germanium
functional: DFT (PBE)
a: 5.764 Å
ρ: 5.039 g/cm^3
mean nearest-neighbour distance: 2.496 Å
average distance from Ge to its 4 nearest neighbors: 2.496 Å
measured: a = 5.66 Å (diamond), density 5.323 g/cm³ (at STP)

Hf$_2$Nb$_3$ [Fmmm], (010)-oriented surface, 9.8 Å film
functional: DFT (PBE)
E$_{surf}$: 1.7 J/m²

BaSn [Cmcm], (001)-oriented surface, 9.5 Å film
functional: SevenNet-l3i5 (machine-learned potential)
E$_{surf}$: 0.3 J/m²

Zn$_4$SeS$_3$ [P-43m], Mg$_{\mathrm{Zn}}$, 1 in 16
functional: MACE-MPA-0 (machine-learned potential)
substitution energy E$_{sub}$: -1.1 eV

GeSb2Te4 [R-3m], Sn substituting for Sb, 1 in 8
functional: DFT (PBE)
remark: doubtful: it includes the strain energy of another functional's geometry
substitution energy E$_{sub}$: -0.4 eV

3C-SiC [F-43m]
functional: DFT (PBEsol)
K$_0$: 223 GPa
measured: bulk modulus 224 GPa (β (cubic))

Ti$_4$CrFe$_2$Ni [R3m]
functional: DFT (PBE)
lowest optical phonon frequency at Γ (imaginary shown as negative): 158.3 cm⁻¹

delafossite PdCoO2 [R-3m], (11-20) surface, 8.4 Å film
functional: DFT (PBEsol)
mean nearest-neighbour distance: 1.882 Å
film thickness measured between the outermost atomic centers: 7.002 Å
minimum distance between any two atoms: 1.824 Å

diarsenic triselenide [P2$_1$/c]
functional: PBE+D3(BJ)
avg. interlayer spacing: 4.848 Å

Hf$_3$ZrN$_4$ [Pm-3m], C$_{\mathrm{N}}$ (next to 4 Hf and 2 Zr), 1 in 16
functional: DFT (PBEsol)
remark: doubtful
substitution energy E$_{sub}$: 1.5 eV

TaRuCoAl [P4mm], (110)-oriented surface, 4.4 Å film
functional: revPBE
remark: doubtful: it includes the strain energy of another functional's geometry
E$_{surf}$: 1.9 J/m²

WMoSe$_4$ [Pmma]
functional: r²SCAN+rVV10
E$_f$: -0.7 eV per atom